{"formula": "Fe2Co2Pd4AsP3", "sg": "#42", "xc": "PBEsol", "speed of sound (longitudinal, polycrystalline) [km s⁻¹]": 5.616, "polycrystalline transverse sound velocity [km s⁻¹]": 2.618, "Debye characteristic temperature from elastic data [K]": 377.5}
{"formula": "RbMgSbBr6", "sg": "#149", "xc": "PBEsol", "lowest Γ-point phonon frequency excluding acoustic modes (imaginary reported as negative) [cm⁻¹]": 24.88}
{"formula": "ZrTi3Te8", "case": "Bi_Te (next to 3 Ti) in a sheet, 1 out of 24", "xc": "PBEsol", "remark": "doubtful", "workfunction [eV]": 4.89}
{"formula": "LiCu3MnSe4", "sg": "P-43m", "case": "Cr substituting for Mn, 1 in 4", "xc": "r²SCAN", "cell length a [Å]": 5.675, "mean distance between the dopant and its 4 nearest neighbours [Å]": 2.327, "atomic volume change ΔΩ/Ω_0 [%]": 0.044}
{"formula": "SrMg2P2O8", "sg": "P-3", "case": "(10-11) surface, 11.8 Å film", "xc": "HSE06", "surface formation energy [J/m^2]": 0.50}
{"formula": "Tl3In2I5", "sg": "#12", "case": "(100) surface plane, 14.0 Å thick", "xc": "r²SCAN", "remark": "doubtful: the cells may differ in a second way, such as a distortion that only some of them made, so their differences needn't come from the stated change", "VBM depth below vacuum [eV]": 5.51}
{"formula": "TiWSi", "sg": "#62", "case": "Nb_Ti, 1 out of 8", "xc": "optB88-vdW", "remark": "doubtful: it includes the strain energy of another functional's geometry", "substitution energy E_sub [eV]": 0.45}
{"formula": "URuGa", "sg": "#189", "xc": "PBEsol", "average volume per atom [A^3/atom]": 17.5}
{"formula": "Mg3Ga2O6", "sg": "R3m", "case": "neutral Mg vacancy (site 1 of 3), 33-atom cell", "xc": "r²SCAN", "net spin magnetic moment per cell [μB]": 2, "maximum spin magnetic moment on a single atom [μB]": 0.654}
{"formula": "Au7Ag5", "sg": "C2/m", "case": "(010) surface, 4.3 Å film", "xc": "LDA", "near-Fermi-level density of states (DOS, window half-width ≈ 0.2 eV) [states/eV per atom]": 0.293}
{"formula": "NiTa2S6", "sg": "#12", "case": "nanosheet, layer number N = 1", "xc": "HSE12s", "remark": "doubtful", "computed E_g^dir [eV]": 0.822}
{"formula": "MgBeZn2Te4", "sg": "#156", "case": "neutral Be_Zn (site 1 of 2), supercell size: 32 atoms", "xc": "r²SCAN", "computed largest spacing between adjacent energy levels near the Fermi level [eV]": 2.255, "computed ε(lowest unoccupied) − ε(highest occupied) [eV]": 2.255}